First-principles data

HfNi$_{4}$Ga in Cmmm, #65 / DFT (PBEsol) / formation enthalpy: -0.5 eV atom⁻¹
Mo$_{4}$CoP in I422, #97 / optB88-vdW / formation enthalpy: -0.2 eV atom⁻¹
BaSr$_{3}$Li$_{3}$AgAs$_{4}$ in Cm, #8 / PET-MAD-S 1.6 (machine-learned potential) / formation enthalpy: -1.1 eV atom⁻¹
Mg$_{4}$PdIn in I422, #97 / rMS-RPBEl / formation enthalpy: -0.3 eV atom⁻¹